Computed values

ωB97X-D3(BJ) run on gas-phase formation of Ti(CH3O)(CH3)Cl2 and HCl from Ti(CH3)Cl3 and CH3OH by protonolysis finished: molar activation entropy from infinitely separated reactants along the singlet reaction path at 1 bar and 298 K = -153.4 J/(mol K), zero-point energy correction to the activation enthalpy from separated reactants (singlet pathway) = -9.4 kJ/mol